| formula | space group | system | theory | result |
|---|---|---|---|---|
| CeRu2CP | Cmcm | ε_biax = +2.25% in the (001) plane | DFT (r2SCAN) | maximum first-shell Ce–neighbour separation r_max 2.685 Å; lattice strain perpendicular to the (001) planes -1.809 % |
| CeAs5 | P21/m | at a pressure of 4.5 GPa | DFT (PBEsol) | maximum first-shell Ce–neighbour separation r_max 3.179 Å; (V − V_0)/V_0 -6.222 % |
| cerium monosilicide (CeSi) | Pnma | uniaxial strain ε = +1.6% along [010] | DFT (PBEsol) | maximum first-shell Ce–neighbour separation r_max 3.148 Å; mean transverse normal strain -0.464 % |